{"compound": "tetragonal AgInTe2 (silver indium ditelluride)", "space_group": "P-4m2, #115", "method": "r2SCAN", "G [GPa]": 14, "elastic modulus [GPa]": 38}